## orthorhombic ScHO$_{2}$ (Cmc2$_{1}$)
MACE-MPA-0+D3(BJ) (machine-learned potential) results
relative total energy (R$\bar{3}$m phase taken as zero): -44.52 meV/atom

## Mg3ZnO4 (Pm-3m)
SevenNet-l3i5 (machine-learned potential) results
relative total energy (R$\bar{3}$m phase taken as zero): -3.95 meV/atom